DFT results

bare Rh(111), Cl atom (bonded to Si) of intact adsorbed SiCl2, coverage 1.01 per nm² by RPBE ΔSCF on r²SCAN+rVV10 geometries (remark: its lab check passed, but had no case like this; at best metastable, as a reacted form is lower) => binding energy of the Cl 2p3/2 photoemission line (zero at the Fermi level, calibrated using one measured line) 198.85 eV
clean Ir(111), Cl atom (in AlCl2; bonded to Al, and to Ir of the surface) of the adsorbed product of the step AlCl3 → AlCl2* + Cl*, adsorbed at a surface density of 0.98 × 10¹⁴ per cm² by PBEsol ΔSCF on r²SCAN+rVV10 geometries (remark: its lab check passed, but had no case like this; the product may have lower forms) => binding energy of the Cl 2p3/2 photoemission line (zero at the Fermi level, calibrated using one measured line) 198.51 eV
monoclinic ZrO2(-111) hydroxylated to 4.5 bridged OH groups/nm², Cl atom (in C3H7Cl2Si; bonded to Si, and to Zr of the surface; Cl-Si 2.20 Å, Cl-surface Zr 2.74 Å) of reacted Si(nPr)Cl3 (split into C3H7Cl2Si (on O and Zr) and Cl (on Zr)), adsorbed at a surface density of 0.75 × 10¹⁴ per cm² by r²SCAN ΔSCF on r²SCAN+rVV10 geometries (remark: its lab check passed, but had no case like this; other products may be lower) => Cl 2p3/2 XPS peak position on a binding-energy scale zeroed at the adsorbate-free surface's vacuum level and calibrated with one measured line 204.36 eV
low-cristobalite SiO2 (101) facet terminated by single silanols at 4.9/nm², Cl atom (in Cl2Hf; bonded to Hf; one of 2 alike) of the adsorbed product of the step O-H* + O-HfCl3* → (O)2HfCl2* + HCl (earlier: HfCl4 binds at O-H and loses Cl as HCl), adsorbed at a surface density of 0.61 × 10¹⁴ per cm² by r²SCAN ΔSCF on r²SCAN+rVV10 geometries (remark: its lab check passed, but had no case like this; the product may have lower forms) => Cl 2p3/2 XPS peak position on a binding-energy scale zeroed at the adsorbate-free surface's vacuum level and calibrated with one measured line 205.15 eV
fluorine-passivated Si(100)-2×1 surface with a single F on every dimer atom, Cl atom (in AlCl2; bonded to Al; Cl-Al 2.13 Å) of reacted AlCl3 (split into AlCl2F (with F from the slab, on F) and Cl (on Si)), adsorbed at a surface density of 0.85 × 10¹⁴ per cm² by HSE06 ΔSCF on r²SCAN+rVV10 geometries (remark: its lab check passed, but had no case like this; other products may be lower) => Cl 2p3/2 XPS peak position on a binding-energy scale zeroed at the adsorbate-free surface's vacuum level and calibrated with one measured line 204.92 eV
bare β-Si3N4(0001), Cl atom (bonded to Si, and to Si of the surface) of intact adsorbed SiMe3Cl, coverage 0.67 per nm² by r²SCAN ΔSCF on r²SCAN+rVV10 geometries (remark: its lab check passed, but had no case like this; the surface is metastable, as it has a lower form; at best metastable, as a reacted form is lower) => Cl 2p3/2 XPS peak position on a binding-energy scale zeroed at the adsorbate-free surface's vacuum level and calibrated with one measured line 206.41 eV
pristine anatase TiO2(101), Cl atom (in Cl2Hf; bonded to Hf, and to Ti of the surface) of the adsorbed product of the step HfCl3* → HfCl2* + Cl* (earlier: HfCl4 dissociates at its bond to Cl), adsorbed at a surface density of 0.86 × 10¹⁴ per cm² by PBEsol ΔSCF on r²SCAN+rVV10 geometries (remark: its lab check passed, but had no case like this; the product may have lower forms) => Cl 2p3/2 XPS peak position on a binding-energy scale zeroed at the adsorbate-free surface's vacuum level and calibrated with one measured line 204.27 eV
clean Ru(0001), Cl atom (in Cl4W; bonded to W, and to Ru of the surface; one of 3 alike) of the adsorbed product of the step WCl5 → WCl4* + Cl*, adsorbed at a surface density of 0.99 × 10¹⁴ per cm² by r²SCAN ΔSCF on r²SCAN+rVV10 geometries (remark: its lab check passed, but had no case like this; the product may have lower forms) => binding energy of the Cl 2p3/2 photoemission line (zero at the Fermi level, calibrated using one measured line) 198.86 eV
a-Al2O3 with OH coverage of 7.2 nm⁻², Cl atom (in Cl3Hf; bonded to Hf; Cl-Hf 2.42 Å) of the adsorbed product of the step O-H* + HfCl4 → O-HfCl3* + HCl, adsorbed at a surface density of 0.90 × 10¹⁴ per cm² by HSE06 ΔSCF on r²SCAN+rVV10 geometries (remark: its lab check passed, but had no case like this; one small patch, and a learned potential made the glass; the surface is metastable, as it has a lower form; the product may have lower forms) => Cl 2p3/2 XPS peak position on a binding-energy scale zeroed at the adsorbate-free surface's vacuum level and calibrated with one measured line 203.70 eV
bare amorphous InGaZnO4, Cl atom (bonded to Si; Cl-Si 2.19 Å) of intact adsorbed Si2Cl6, coverage 0.86 per nm² by PBEsol ΔSCF on r²SCAN+rVV10 geometries (remark: its lab check passed, but had no case like this; one small patch, and a learned potential made the glass; at best metastable, as a reacted form is lower) => Cl 2p3/2 XPS peak position on a binding-energy scale zeroed at the adsorbate-free surface's vacuum level and calibrated with one measured line 204.46 eV
clean Co(0001), Cl atom (bonded to 3 Co of the surface) of reacted ClF3 (split into Cl (on Co) and 3 × F (on Co)), adsorbed at a surface density of 1.19 × 10¹⁴ per cm² by r²SCAN ΔSCF on r²SCAN+rVV10 geometries (remark: its lab check passed, but had no case like this; other products may be lower) => binding energy of the Cl 2p3/2 photoemission line (zero at the Fermi level, calibrated using one measured line) 198.53 eV
clean Mo(110), Cl atom (bonded to Ti, and to 3 Mo of the surface; one of 2 alike) of intact adsorbed TiCl4, adsorbed at a surface density of 0.89 × 10¹⁴ per cm² by RPBE ΔSCF on r²SCAN+rVV10 geometries (remark: its lab check passed, but had no case like this; partly dissociated, with a bond stretched by over 18%; at best metastable, as a reacted form is lower) => binding energy of the Cl 2p3/2 photoemission line (zero at the Fermi level, calibrated using one measured line) 199.57 eV
clean Cu(111), Cl atom (bonded to Ga) of intact adsorbed GaCl, adsorbed at a surface density of 1.14 × 10¹⁴ per cm² by PBEsol ΔSCF on r²SCAN+rVV10 geometries (remark: its lab check passed, but had no case like this) => binding energy of the Cl 2p3/2 photoemission line (zero at the Fermi level, calibrated using one measured line) 198.56 eV
fluorinated monoclinic HfO2(001), with 7.6 bridging F per nm², Cl atom (bonded to Hf; one of 2 alike) of intact adsorbed HfCl4, coverage 0.95 per nm² by PBEsol ΔSCF on r²SCAN+rVV10 geometries (remark: its lab check passed, but had no case like this; one of several forms of this termination; the surface is metastable, as it has a lower form) => Cl 2p3/2 XPS peak position on a binding-energy scale zeroed at the adsorbate-free surface's vacuum level and calibrated with one measured line 204.27 eV
bare RuAl (110) substrate, Cl atom (in Cl3MoO; bonded to Mo, and to Ru of the surface) of reacted MoOCl4 (split into Cl3MoO (on Al and Ru) and Cl (on Al and Ru)), adsorbed at a surface density of 1.00 × 10¹⁴ per cm² by RPBE ΔSCF on r²SCAN+rVV10 geometries (remark: its lab check passed, but had no case like this; other products may be lower) => binding energy of the Cl 2p3/2 photoemission line (zero at the Fermi level, calibrated using one measured line) 198.86 eV
bare NiAl (110) substrate, Cl atom (in Cl3MoO; bonded to Mo, and to Al of the surface; Cl-Mo 2.42 Å, Cl-surface Al 2.39 Å; one of 2 alike) of reacted MoOCl4 (split into Cl3MoO (on Al and Ni) and Cl (on Al and Ni)), adsorbed at a surface density of 1.08 × 10¹⁴ per cm² by PBEsol ΔSCF on r²SCAN+rVV10 geometries (remark: its lab check passed, but had no case like this; other products may be lower) => binding energy of the Cl 2p3/2 photoemission line (zero at the Fermi level, calibrated using one measured line) 199.00 eV
bare InP(110), Cl atom (in Cl3Hf; bonded to Hf; Cl-Hf 2.28 Å) of the adsorbed product of the step HfCl4 → HfCl3* + Cl*, coverage 0.68 per nm² by r²SCAN ΔSCF on r²SCAN+rVV10 geometries (remark: its lab check passed, but had no case like this; the product may have lower forms) => Cl 2p3/2 XPS peak position on a binding-energy scale zeroed at the adsorbate-free surface's vacuum level and calibrated with one measured line 204.71 eV
a-HfO2 between two TiN(001) contacts (5.2 extra O/nm²), added Cl atom (bonded to 1 Ti at 2.43 Å and 1 Hf at 2.64 Å with an angle of 119°; 2.3 Å into the amorphous HfO2 from the electrode's outer plane) at interstitial Cl (2.3 Å into the amorphous HfO2 from the electrode's outer plane) in a stack by r²SCAN ΔSCF (remark: atoms' shifts narrowly missed their lab check; one small model of the interface; the stack has a lower, rebuilt form; includes a wider rearrangement of the stack; the oxide's binding energies are probably too high) => chlorine 2p3/2 photoelectron binding energy E_b below the Fermi level, calibrated to one experimental reference line 198.24 eV
a-Al2O3-coated a-InGaZnO4, added Cl atom (bonded to 3 Al at 2.26 to 2.44 Å; 5.2 Å into the amorphous Al2O3 from the interface) at an O vacancy with added Cl (charge +1; 5.2 Å into the amorphous Al2O3 from the interface) in a stack by PBEsol ΔSCF on HSE06 geometries (remark: atoms' shifts narrowly missed their lab check; one small model of the interface) => Cl 2p3/2 BE vs. amorphous InGaZnO4 VBM (calibrated to one measured line) 198.77 eV
gaseous niobium pentachloride (NbCl5), Cl atom (bonded to Nb; Cl-Nb 2.27 Å; one of 3 alike), free molecule by PBEsol ΔSCF on r²SCAN+rVV10 geometries (remark: its lab check passed, but lacked some of these elements) => Cl 2p3/2 binding energy (referenced to the vacuum level, calibrated to one measured line) 206.08 eV, Cl 2p3/2 binding energy minus that of Cl bonded to H in gaseous HCl -1.31 eV
clean W(110), Cl atom (in Cl3W; bonded to W, and to 2 W of the surface) of reacted WCl5 (split into Cl3W (on W) and 2 × Cl (on W)), adsorbed at a surface density of 0.88 × 10¹⁴ per cm² by PBEsol ΔSCF on r²SCAN+rVV10 geometries (remark: its lab check passed, but had no case like this; other products may be lower) => binding energy of the Cl 2p3/2 photoemission line (zero at the Fermi level, calibrated using one measured line) 199.59 eV
clean C54 TiSi2(001) surface, Cl atom (bonded to Ta) of intact adsorbed TaCl5, adsorbed at a surface density of 0.64 × 10¹⁴ per cm² by r²SCAN ΔSCF on r²SCAN+rVV10 geometries (remark: its lab check passed, but had no case like this; the thin slab distorts; the surface is metastable, as it has a lower form; at best metastable, as a reacted form is lower; a charge-transfer final state, so the main line may lie higher) => binding energy of the Cl 2p3/2 photoemission line (zero at the Fermi level, calibrated using one measured line) 197.37 eV
bare TiN (100) substrate, Cl atom (bonded to Mo) of intact adsorbed MoCl5, adsorbed at a surface density of 0.86 × 10¹⁴ per cm² by RPBE ΔSCF on r²SCAN+rVV10 geometries (remark: its lab check passed, but had no case like this; may be in another magnetic state; a charge-transfer final state, so the main line may lie higher) => binding energy of the Cl 2p3/2 photoemission line (zero at the Fermi level, calibrated using one measured line) 197.28 eV
gaseous tetrachlorooxomolybdenum (MoOCl4), Cl atom (bonded to Mo; one of 4 alike), free molecule by HSE06 ΔSCF on r²SCAN+rVV10 geometries (remark: its lab check passed, but lacked some of these elements) => Cl 2p3/2 binding energy (referenced to the vacuum level, calibrated to one measured line) 205.84 eV, Cl 2p3/2 binding energy minus that of Cl bonded to H in gaseous HCl -1.55 eV